Calculated properties

Crystal, Space group, Functional, Result
monoclinic NbTe2, -, r²SCAN, second-highest principal plasma energy divided by the highest 0.51; solar-weighted absorptance of a planar surface 54 %; daylight transmittance at a film thickness of 10 nm 33 %; negative of the ratio of the real to the imaginary part of the permittivity at 633 nm 0.00; spectral reflectance at 633 nm 43 %; polarization contrast in reflectance at 633 nm 13 points
monoclinic Na2ZnSn3, Cm, r²SCAN, second-highest principal plasma energy divided by the highest 0.78; solar-weighted absorptance of a planar surface 46 %; daylight transmittance at a film thickness of 10 nm 17 %; negative of the ratio of the real to the imaginary part of the permittivity at 633 nm 0.00; spectral reflectance at 633 nm 52 %; polarization contrast in reflectance at 633 nm 8 points
orthorhombic TiTa6Mo5, Cmmm, r2SCAN+rVV10, second-highest principal plasma energy divided by the highest 0.86; solar-weighted absorptance of a planar surface 34 %; daylight transmittance at a film thickness of 10 nm 26 %; negative of the ratio of the real to the imaginary part of the permittivity at 633 nm 0.15; spectral reflectance at 633 nm 54 %; polarization contrast in reflectance at 633 nm 3 points
orthorhombic Ti2NbSn, Cmcm, r²SCAN, second-highest principal plasma energy divided by the highest 0.99; solar-weighted absorptance of a planar surface 44 %; daylight transmittance at a film thickness of 10 nm 21 %; negative of the ratio of the real to the imaginary part of the permittivity at 633 nm 0.00; spectral reflectance at 633 nm 53 %; polarization contrast in reflectance at 633 nm 5 points
orthorhombic Ta2C, Pbcn, r²SCAN, second-highest principal plasma energy divided by the highest 0.94; solar-weighted absorptance of a planar surface 46 %; daylight transmittance at a film thickness of 10 nm 24 %; negative of the ratio of the real to the imaginary part of the permittivity at 633 nm 0.00; spectral reflectance at 633 nm 51 %; polarization contrast in reflectance at 633 nm 7 points
orthorhombic PbHgSe, Cmme, r2SCAN+rVV10, second-highest principal plasma energy divided by the highest 0.93; solar-weighted absorptance of a planar surface 54 %; daylight transmittance at a film thickness of 200 nm 0.00 %; negative of the ratio of the real to the imaginary part of the permittivity at 555 nm 0.00; spectral reflectance at 555 nm 48 %; polarization contrast in reflectance at 555 nm 8 points
hexagonal Y5Co19P12, P-62m, r²SCAN, second-highest principal plasma energy divided by the highest 0.38; solar-weighted absorptance of a planar surface 47 %; daylight transmittance at a film thickness of 10 nm 23 %; negative of the ratio of the real to the imaginary part of the permittivity at 633 nm 0.00; spectral reflectance at 633 nm 53 %; polarization contrast in reflectance at 633 nm 4 points
CaSb3O6, R-3, r2SCAN+rVV10, second-highest principal plasma energy divided by the highest 1; solar-weighted absorptance of a planar surface 80 %; daylight transmittance at a film thickness of 10 nm 81 %; negative of the ratio of the real to the imaginary part of the permittivity at 633 nm 0.00; spectral reflectance at 633 nm 17 %; polarization contrast in reflectance at 633 nm 5 points
hexagonal Hf2TiN, P6_3/mmc, r²SCAN, second-highest principal plasma energy divided by the highest 1; solar-weighted absorptance of a planar surface 49 %; daylight transmittance at a film thickness of 10 nm 27 %; negative of the ratio of the real to the imaginary part of the permittivity at 633 nm 0.00; spectral reflectance at 633 nm 48 %; polarization contrast in reflectance at 633 nm 7 points
La3Mg4Si4, Immm, r²SCAN, second-highest principal plasma energy divided by the highest 0.95; solar-weighted absorptance of a planar surface 49 %; daylight transmittance at a film thickness of 10 nm 22 %; negative of the ratio of the real to the imaginary part of the permittivity at 633 nm 0.00; spectral reflectance at 633 nm 47 %; polarization contrast in reflectance at 633 nm 5 points
orthorhombic ScNb2C3, Pnma, r²SCAN, second-highest principal plasma energy divided by the highest 0.91; solar-weighted absorptance of a planar surface 50 %; daylight transmittance at a film thickness of 10 nm 31 %; negative of the ratio of the real to the imaginary part of the permittivity at 633 nm 0.00; spectral reflectance at 633 nm 41 %; polarization contrast in reflectance at 633 nm 2 points
Mn2Pd4AlSn, R-3m, r²SCAN, second-highest principal plasma energy divided by the highest 1; solar-weighted absorptance of a planar surface 35 %; daylight transmittance at a film thickness of 10 nm 49 %; negative of the ratio of the real to the imaginary part of the permittivity at 633 nm 0.69; spectral reflectance at 633 nm 57 %; polarization contrast in reflectance at 633 nm 2 points